{"compound": "α-molybdenum diboride", "measured": "density = 7.78 g/cm³ (AlB2 type, X-ray density), a = 3.06 Å (hexagonal)", "method": "PBEsol", "volumetric mass density [g cm⁻³]": 7.556, "mean nearest-neighbour distance [Å]": 1.958, "a-axis lattice constant [Å]": 3.017, "length of lattice vector c [Å]": 3.278, "average distance from the Mo site to its 12 nearest neighbors [Å]": 2.392}